According to DFT (PBEsol), CaIr2Zn4 (I4/mmm) has a K0 of 144 GPa.
According to DFT (PBEsol), TiCo3Al2 (Cmmm) has a K0 of 187 GPa.
According to PET-OMAD-S (machine-learned potential), Ba3Zn2Sn3Pb (Cm) has a K0 of 34 GPa.
According to DFT (PBEsol), Sc2S2Te (Immm) has a K0 of 53 GPa.